Task: estimate the r²SCAN+rVV10 result for delafossite silver ferrite (space group R-3m, rhombohedral).
Answer: formation energy -1.14 eV/atom

Task: estimate the DFT-r2SCAN result for beta-germanium nitride.
Answer: density 5.27 g/cm³, energy above competing phases -155 meV/atom and cohesive energy 4.56 eV/atom
In the lab, Ge3N4 (phase not stated) shows a density of 5.24 g/cm³ (298 K).

Q: What does r²SCAN+rVV10 give for BiSb3O6 (space group R-3m, rhombohedral)?
A: The theoretical band gap is 2.95 eV.

Task: estimate the DFT-r2SCAN result for HgTa2S4 (space group R-3m).
Answer: volume 21.8 Å³/atom

Task: estimate the DFT-r2SCAN result for Sr3Zn3Sb4 (space group I-43d).
Answer: electronic permittivity 18.33

Q: What does rev-vdW-DF2 give for TiSBr (space group Pmmn, orthorhombic)?
A: The density is 4.15 g/cm³, the energy above competing phases is 6 meV/atom and the states at Fermi level is 0.51 per eV per atom.

Q: What does G0W0 from r²SCAN (with r²SCAN's spin-orbit coupling added) give for TiGeO4 (space group I-4, tetragonal)?
A: The theoretical least direct gap by G0W0 with spin-orbit coupling is 7.66 eV and the theoretical excess of the least direct gap over the band gap by G0W0 with spin-orbit coupling is 0.33 eV.

Task: estimate the r²SCAN+rVV10 result for BiBrCl2 (space group Pnma, orthorhombic).
Answer: density 5.36 g/cm³, energy above competing phases 18 meV/atom and cohesive energy 2.73 eV/atom

Task: estimate the r²SCAN+rVV10 result for LiAl(CN2)2 (space group P2/m, monoclinic) (remark: without LO-TO splitting).
Answer: highest zone-center phonon frequency 2170 cm-1

Q: What does DFT (LDA) give for Ra2BeCl6 (space group Fm-3m, cubic)?
A: The depth of absorption at 30.4 nm by TDDFT is 147.0 nm, the depth of absorption at 58.4 nm by TDDFT is 7.0 nm, the reflectance at 30.4 nm by TDDFT is 0.44 %, the reflectance at 58.4 nm by TDDFT is 21.1 % and the depth of absorption at 30.4 nm over that at 58.4 nm is 21.0.

Q: What does DFT-r2SCAN give for beta-tin germanium (space group I4_1/amd, tetragonal)?
A: The net magnetic moment is 0.00 μB/atom.

Task: estimate the the Bethe-Salpeter equation (on r²SCAN's bands) result for CsBiCdCl6 (space group P312, trigonal).
Answer: total oscillator strength of the first bright exciton 2.88 per nm³, height of the lowest singlet exciton above the lowest triplet 746.1 meV, best-polarised oscillator strength of the first bright exciton 4.3 per nm³, binding energy of the lowest singlet exciton by the Bethe-Salpeter equation 1.454 eV, height of the first bright exciton above the lowest singlet 0.000 meV and separation of the lowest singlet from the first that isn't dark 0.000 meV

Task: estimate the DFT-HSE06 result for BiScF6 (space group R-3).
Answer: theoretical least direct gap 6.88 eV

Task: estimate the DFT-r2SCAN result for lead bismuth oxybromide (space group I4mm, tetragonal).
Answer: density 8.46 g/cm³, energy above competing phases 14 meV/atom and cohesive energy 3.75 eV/atom

Q: What does DFT-r2SCAN give for Pt2GaAl2 (space group P-3m1, trigonal)?
A: The net magnetic moment is 0.00 μB/atom.

Task: estimate the r²SCAN, from the optical spectrum result for LuSe2S (space group Cmcm, orthorhombic) (wavelength: 633, thickness: 10).
Answer: plasma energy of the free electrons 7.28 eV

Q: What does r²SCAN+rVV10 give for Bi2Sn2S5 (space group P-3m1, trigonal)?
A: The density is 5.95 g/cm³, the energy above competing phases is 58 meV/atom and the cohesive energy is 3.47 eV/atom.

Task: estimate the DFT-r2SCAN result for LaGa2 (space group P6/mmm).
Answer: phonon-limited resistivity at 300 K along the best direction in r2SCAN 44.20 μΩ cm, ratio of the highest to the lowest resistivity by direction in r2SCAN 2.09, phonon-limited resistivity at 77 K by Ziman's formula in r2SCAN 11.32 μΩ cm, rise of the phonon-limited resistivity with temperature at 300 K in r2SCAN 0.34 % per K, Drude lifetime of the electrons at 300 K in r2SCAN 6.2 fs and plasma energy in r2SCAN 3.84 eV

Task: estimate the DFT-r2SCAN result for Ca2HfNF5 (space group Imm2, orthorhombic).
Answer: density 5.29 g/cm³, energy above competing phases 178 meV/atom and cohesive energy 5.79 eV/atom

Q: What does r²SCAN+rVV10 give for Na7InS3 (space group P-3m1, trigonal)?
A: The volume is 24.3 Å³/atom.

Q: What does DFT-r2SCAN give for NaBeH3 (space group Cmcm)?
A: The volume is 14.1 Å³/atom.

Task: estimate the DFT-r2SCAN result for CaCd2As2 (space group P-3m1, trigonal).
Answer: electronic permittivity by r2SCAN 11.54

Task: estimate the anisotropic Eliashberg theory in PBEsol result for Ti2Pd2Al (space group I4/mmm, tetragonal).
Answer: superconducting temperature by anisotropic Eliashberg theory 0.4 K

Task: estimate the r²SCAN, for the best-conducting or the mean polarisation result for LuSc2Te3 (space group P6_3/mmc, hexagonal).
Answer: energy of the lowest plasmon for the best-conducting or the mean polarisation 16.86 eV